Calculated properties

Task: estimate the HSE06 result for a slab cut parallel to the (100) plane of CuAl8 (film thickness ~8 Å, {110}-oriented with respect to the parent cubic axes, Co in place of the outermost Al).
Answer: net spin moment 0.56 Bohr magnetons per atom

Task: estimate the r²SCAN result for Rh3Ni4 in I4/mmm.
Answer: net spin moment 0.87 Bohr magnetons per atom

Task: estimate the r²SCAN result for tetragonal CoCu5Al (100) in I4mm (6.5 Å thin film).
Answer: net spin moment 0.29 Bohr magnetons per atom

Task: estimate the mTASK result for BaHo2PdO5 in P4/mbm.
Answer: net spin moment 0.89 Bohr magnetons per atom

Task: estimate the HSE06 result for tetragonal NiCo3Al2 in P4/mmm.
Answer: net spin moment 0.80 Bohr magnetons per atom

Task: estimate the PBEsol result for rhombohedral LiTbSe2 in R-3m.
Answer: net spin moment 1.50 Bohr magnetons per atom

Task: estimate the r²SCAN result for monoclinic Fe2BiSb3F16 in Cm.
Answer: net spin moment 0.36 Bohr magnetons per atom

Q: What does r²SCAN give for orthorhombic perovskite CaRuO3 (001) (10.6 Å thin film)?
A: The net spin moment is 0.40 Bohr magnetons per atom.

Task: estimate the r²SCAN result for trigonal BaVRuO6 (11-20) in P312 (7.7 Å thin film) (remark: not the ground state).
Answer: net spin moment 0.11 Bohr magnetons per atom

Q: What does r²SCAN give for a slab cut parallel to the (100) plane of Ir3Co (with a thickness of about 8 Å)?
A: The net spin moment is 0.74 Bohr magnetons per atom.

Task: estimate the rev-vdW-DF2 result for layered perovskite Sr2VO4 (001) (18.9 Å thin film) (remark: doubtful: differences from other cells or methods may come from unequal k-meshes, smearings or other settings).
Answer: net spin moment 0.11 Bohr magnetons per atom

Task: estimate the r²SCAN result for monoclinic Hf2FeNi6 in C2/m.
Answer: net spin moment 0.45 Bohr magnetons per atom

Q: What does PBEsol give for tetragonal RhCo (110) in P4mm (5.5 Å thin film)?
A: The net spin moment is 1.13 Bohr magnetons per atom.

Task: estimate the r²SCAN result for Ti3In2 in R-3m.
Answer: net spin moment 0.33 Bohr magnetons per atom

Task: estimate the r²SCAN result for a slab cut parallel to the (100) plane of V4N3 (thickness ≈ 8 Å, Cr substituted for the outermost V) (remark: doubtful).
Answer: net spin moment 0.74 Bohr magnetons per atom

Q: What does PBEsol give for monoclinic FeF2 (110) in C2/m (12.0 Å thin film) (remark: not the ground state)?
A: The net spin moment is 1.33 Bohr magnetons per atom.

Task: estimate the PBEsol result for Cs2SrMnBr6 in P-3m1.
Answer: net spin moment 0.50 Bohr magnetons per atom

Q: What does r²SCAN give for monoclinic LiFeSn2O6 in C2/c (remark: not the ground state)?
A: The net spin moment is 0.50 Bohr magnetons per atom.

Q: What does HSE06 give for trigonal NaTl2CrCl6 (11-20) in P-3m1 (6.9 Å thin film)?
A: The net spin moment is 0.30 Bohr magnetons per atom.

Task: estimate the HSE06 result for rhombohedral Mn2Cr3AlSe8 in R-3m.
Answer: net spin moment 1.36 Bohr magnetons per atom

Q: What does HSE06 give for trigonal FeIr2 (11-20) in P-3m1 (4.0 Å thin film)?
A: The net spin moment is 0.97 Bohr magnetons per atom.

Task: estimate the PBEsol result for the (001) surface of β-FeB in Pnma (7.9 Å film).
Answer: net spin moment 0.81 Bohr magnetons per atom

Q: What does PBEsol give for a slab cut parallel to the (001) plane of MgV5Ru6 (film thickness ~13 Å, {110}-oriented with respect to the parent cubic axes, Ni in place of the outermost Ru)?
A: The net spin moment is 0.23 Bohr magnetons per atom.

Task: estimate the PBEsol result for triclinic ZnVO3 in P-1.
Answer: net spin moment 0.20 Bohr magnetons per atom

Q: What does PBEsol give for rhombohedral PdNiF6 (10-10) in R-3 (5.7 Å thin film)?
A: The net spin moment is 0.12 Bohr magnetons per atom.

Q: What does LDA+SOC give for the (110) surface of UNi2In in Fm-3m (4.5 Å film) (remark: doubtful: the run may have ended in a false, metastable or unconverged electronic or spin state)?
A: The net spin moment is 0.00 Bohr magnetons per atom.

Task: estimate the HSE06 result for the (001) surface of FeNb2O6 in C2/m (6.0 Å film).
Answer: net spin moment 0.44 Bohr magnetons per atom

Q: What does HISS give for tetragonal Fe4Rh5Zn in P4/mmm?
A: The net spin moment is 1.90 Bohr magnetons per atom.

Task: estimate the r²SCAN result for monoclinic TlNi3O6 (010) in C2/m (16.9 Å thin film).
Answer: net spin moment 0.10 Bohr magnetons per atom

Task: estimate the r²SCAN result for hexagonal Co3Ni in P-6m2.
Answer: net spin moment 1.53 Bohr magnetons per atom

Q: What does HISS give for cubic Co3Al in Fm-3m (remark: doubtful: the cells may be in different spin or electronic states, so their differences needn't come from the stated change)?
A: The net spin moment is 1.24 Bohr magnetons per atom.

Q: What does PBEsol give for rhombohedral CoCuAl3 (11-20) in R3m (5.5 Å thin film)?
A: The net spin moment is 0.26 Bohr magnetons per atom.